Crystal, Space group, System, Method, Remark, Result
AbbA CbbC stacking of GaSe-type Ga2SeTe (Se-Ga-Ga-Te from the bottom) on GaSe-type Ga2SeTe (Te-Ga-Ga-Se from the bottom), -, "sites lettered from the bottom, anions in capitals", optB86b-vdW, not checked against measurements, interlayer shear mode of rigid layers 15.7 cm-1; interlayer breathing mode of rigid layers 22.6 cm-1
TiN(001)/a-SiO2/TiN(001) stack with 1.7 extra O atoms per nm², -, O atom (bonded to 2 Si at 1.61 to 1.66 Å with an angle of 134°; 2.6 Å from the defect's centre; 3.7 Å into the amorphous SiO2 from the electrode's outer plane) at an O vacancy (3.9 Å into the amorphous SiO2 from the electrode's outer plane) in a stack, LAK ΔSCF on r2SCAN geometries, atoms' shifts narrowly missed their lab check; one small model of the interface; the oxide's binding energies are probably too high, "core-level O 1s binding energy (from the Fermi level, calibrated to one measured line) 532.73 eV"
α-quartz silicon(IV) oxide, -, "defect pair of nitrogen incorporated on the oxygen sublattice and magnesium incorporated on the silicon sublattice (N_O–Mg_Si), in its lowest form at each charge", r²SCAN, its two charges lie on unlike sites or axes; not checked against measurements, transition level above valence band (+1/0) 1.57 eV
magnesium aluminium oxide spinel, "Fd-3m, No. 227", lead incorporated on the magnesium sublattice (Pb_Mg), DD-RSH-CAM, "spin-orbit coupling matters here, and is left out; the host's gap may be too wide", transition level above valence band (+2/+1) 4.08 eV; transition level below conduction band (+2/+1) 5.16 eV; transition level above valence band (+1/0) 4.72 eV; transition level below conduction band (+1/0) 4.51 eV
amorphous InGaZnO4 with 6.9 OH per nm², -, "band of the antisymmetric deformation of CH3 bonded to Si (4 modes per cell) at the reacting site after the step O-H* + O-SiMe2(NMe2)* → (O)2SiMe2* + HNMe2 (earlier: SiMe2(NMe2)2 binds at O-H and loses NMe2 as HNMe2), 1.2 nm² cell", r2SCAN+rVV10, "such values missed their lab check in r2SCAN+rVV10; one small patch, and a learned potential made the glass; the product may have lower forms", harmonic wavenumber of the band's lowest mode 1435 cm-1; harmonic wavenumber of the band's highest mode 1450 cm-1
"amorphous multicomponent oxide with In, Ga and Zn cations in a mole ratio of 1:3:2", -, "Zn atom (bonded to 5 O; 3.85 Å from the defect) at an O vacancy holding one H (charge -1; as H on metal; the missing O was bonded to 2 Ga and 2 Zn; nearest metals Ga at 1.8 Å, Zn at 2.2 Å, Ga at 2.4 Å, Zn at 3.3 Å and Ga at 3.6 Å)", HSE06 on r2SCAN geometries, "such values missed their lab check; a learned potential made the glass; metals trap two of the electrons, and in HSE06 such forms are almost never as stable as charge +1", quadrupole coupling C_Q of ⁶⁷Zn -15.3 MHz
SiHCl3* → SiCl3* + H* on Co-precovered Co/Si-terminated CoSi(100) (20.5 Co/nm²), -, 1.17 nm² cell, harmonic transition-state theory on RPBE//rev-vdW-DF2, "it may split as it lands; the path may rise further; only an estimate, as no saddle converged; may be too fast, as any rise to the separated fragments isn't counted; further bonds break past the saddle; the reactant is unbound in this method, so this means little", log10 of the forward rate constant in s⁻¹ (200 °C) 2.8; log10 of the forward rate constant in s⁻¹ (300 °C) 4.4; log10 of the forward rate constant in s⁻¹ (400 °C) 5.5
the reaction MoCl4* + Si* → MoCl3* + SiCl* on Mo(321) precovered with 5.4 Si per nm², -, 1.11 nm² cell, rev-vdW-DF2, this method missed its lab check on clean surfaces' barriers, "energy of the transition state less that on the clean surface, both relative to the gas 2.17 eV"
amorphous ternary oxide containing gallium and zinc in a mole ratio of 1 to 1, -, "Ga atom (with a share of the trapped electrons; neighbours O at 1.86, 1.90 and 1.98 Å; nearest metal Zn at 2.44 Å; 3.14 Å from the defect) at an O vacancy holding one H (charge -1; as H on metal; the missing O was bonded to 2 Ga and 1 Zn; nearest metals Zn at 1.7 Å, Ga at 1.9 Å, Zn at 2.5 Å, Zn at 3.0 Å and Ga at 3.1 Å)", r2SCAN ΔSCF, "not checked against measurements; a learned potential made the glass; metals trap two of the electrons; includes a lasting rearrangement of the glass; without the cell's charged background, about 0.2 eV higher per unit of positive charge", core-level Ga 2p binding-energy shift (relative to its element's mean in the defect-free film) -0.63 eV
h-BN, P63/mmc, "C on N's site next to a vacancy of B, at the measured lattice, charge -1, spin 1/2, about C1 symmetry, nucleus: B with 2 N at 1.44 to 1.55 Å and 1 C at 1.69 Å, 1.69 Å from the atom with the most spin", HSE, "a lower, rearranged state exists; in a test radical the isotropic part was over 25% off the all-electron value", principal ¹¹B hyperfine value (smallest in size) -19.2 MHz; principal ¹¹B hyperfine value (middle in size) -24.0 MHz; principal ¹¹B hyperfine value (largest in size) -28.1 MHz; core-polarization part of the isotropic ¹¹B hyperfine coupling -1.93 MHz
rhombohedral moly disulfide, -, silver interstitial (Ag_i), DD-RSH-CAM, -, "distance from the Ag atom to its nearest neighbour, S (charge +1) 2.47 Å; distance from the Ag atom to its nearest neighbour, S (charge 0) 2.48 Å"
PtAl2, Fm-3m, "Mg on Pt's site, rich limits set by the pure elements or spontaneous vacancies, ignoring other compounds", PBEsol on r2SCAN geometries, not checked against measurements, "solution energy (Pt-rich, Mg from bulk Mg) 3.89 eV; solution energy (Al-rich, Mg from bulk Mg) 1.30 eV"
clean β2(2×4)-reconstructed InAs(001), -, "neutral Zn atom on In's site, 2.96 nm² cell", rev-vdW-DF2//r2SCAN+rVV10, r2SCAN+rVV10 missed its lab check; a carrier lies partly on the slab's underside; may include the trapping of the dopant's carrier, segregation energy from the sixth atomic layer to the second atomic layer (a fourfold site) (negative if favourable) 0.31 eV; segregation energy from the sixth atomic layer to the second atomic layer (a threefold site) (negative if favourable) 0.00 eV; segregation energy from the sixth atomic layer to the fourth atomic layer (negative if favourable) 0.06 eV
amorphous In-Ga-Zn oxide (In:Ga:Zn = 1:4:1), -, "O atom (neighbours Ga at 1.86 Å (which has 5 O), Ga at 1.87 Å (5 O), Ga at 1.94 Å (5 O); 2.64 Å from the defect) at an O vacancy (charge 0; the missing O was bonded to 1 In, 1 Ga and 1 Zn; nearest metals In at 2.3 Å, Zn at 2.3 Å, Ga at 2.6 Å, Ga at 2.6 Å and Zn at 3.2 Å)", LAK ΔSCF on r2SCAN geometries, not checked against measurements; a learned potential made the glass; it may ionize in a larger cell; includes a lasting rearrangement of the glass, core-level O 1s binding-energy shift (relative to its element's mean in the defect-free film) -0.76 eV
wurtzite gallium mononitride, -, "defect pair of a beryllium interstitial and lithium incorporated on the gallium sublattice (Be_i–Li_Ga), charge +1, spin 1/2, about Cs symmetry, nucleus: Ga with 4 N at 1.94 to 1.95 Å, 4.73 Å from the atom with the most spin, mean of 2 alike", PBEsol on HSE06 geometries, the isotropic part lacks core polarization, isotropic ⁶⁹Ga hyperfine coupling a -9.78 MHz; axial ⁶⁹Ga hyperfine coupling b (A∥ = a + 2b) 1.94 MHz
amorphous Ga-Zn oxide (Ga:Zn = 5:1), -, "O atom (bonded to 2 Ga and 1 Zn; 2.94 Å from the defect) at an O vacancy (charge 0; the missing O was bonded to 2 Ga and 1 Zn; nearest metals Ga at 1.6 Å, Ga at 1.7 Å, Zn at 2.6 Å, Ga at 3.0 Å and Ga at 3.3 Å)", r²SCAN, such values missed their lab check; a learned potential made the glass, quadrupole coupling C_Q of ¹⁷O 4.93 MHz; field-gradient asymmetry η 0.23
cubic burnt lime, "Fm-3m, No. 225", "in shear on (111) along [11-2], other stresses relaxed", GGA-PBEsol, the same calculation in r2SCAN missed its lab check; in r2SCAN an instability sets in before the peak, ideal shear strength (first peak of the true stress) 21.6 GPa
sapphire (aluminum(III) oxide), -, "molybdenum incorporated on the aluminum sublattice (Mo_Al), charge +1, spin 1, about C1 symmetry, nucleus: Al with 6 O at 1.85 to 1.97 Å, 3.28 Å from the atom with the most spin", HSE, the isotropic part lacks core polarization, principal ²⁷Al hyperfine value (smallest in size) 8.58 MHz; principal ²⁷Al hyperfine value (middle in size) 8.82 MHz; principal ²⁷Al hyperfine value (largest in size) 11.6 MHz
β-carborundum, -, "platinum incorporated on the silicon sublattice (Pt_Si), 3C polytype, charge 0, spin 1, about Cs symmetry, nucleus: C with 4 Si at 1.88 to 1.89 Å, 4.76 Å from the atom with the most spin, mean of 4 alike, the higher in isotropic coupling's size of 2 such", r2SCAN on HSE06 geometries, the ground state is unsure; in a test radical the isotropic part was over 25% off the all-electron value, isotropic ¹³C hyperfine coupling a 6.37 MHz; axial ¹³C hyperfine coupling b (A∥ = a + 2b) 0.80 MHz
rhombohedral dibismuth tritelluride, "R-3m, No. 166", "sulfur incorporated on the tellurium sublattice (S_Te), on the 6c site with 3 Bi + 2 Te neighbours at a mean 3.36 Å, with the pure elements as reservoirs", rev-vdW-DF2 with HSE06 band edges, not checked against measurements, formation energy with Fermi level in mid gap -0.06 eV; most stable charge with Fermi level in mid gap 0.00 e
hexagonal lanthanum sesquioxide, -, "defect pair of strontium incorporated on the lanthanum sublattice and hafnium incorporated on the lanthanum sublattice (Sr_La–Hf_La), charge +1, spin 1/2, about C1 symmetry, nucleus: La with 7 O at 2.34 to 2.77 Å, 2.67 Å from the atom with the most spin", r2SCAN on HSE06 geometries, "a lower, rearranged state exists", net spin on the atom (in its Voronoi cell) -0.004 electrons
amorphous indium magnesium oxide (In:Mg = 5:1 in atomic ratio) with interstitial hydrogen, -, "mean over 5 sites with 1 In + 2 Mg around the hydroxyl's O, Fermi level at the conduction band minimum, against ½H2", HSE, a learned potential made the glass; not checked against measurements, formation energy (charge +1) -1.20 eV
W2C, P-31m, "Pt on C's site, the lowest of the inequivalent sites", RPBE on r2SCAN geometries, not checked against measurements, solution energy (against bulk Pt and diamond) 4.66 eV
hexagonal wurtzite Al0.67Sc0.33N(0001) slab between the Ti-terminated (111) surfaces of two TiN electrodes shorted together, -, "8 cation planes thick, ordered alloy with zigzag chains of the rarer cation, rock-salt TiN strained to fit the film, abrupt single-domain model, polarized from bottom to top, with one added H atom in the bottom electrode, one per 55 Å², neutral cell", LDA on r2SCAN+rVV10 geometries, not checked against measurements; the electrode is strained by up to 5.6%, "formation energy of the added H (relative to H2 at 0 K, uncorrected) 2.33 eV"